Calculated properties

| compound | symmetry | method | cell volume per atom [Å³/atom] |
|---|---|---|---|
| ZrTe2 | P-3m1 | PBE+D3(BJ) | 28.4 |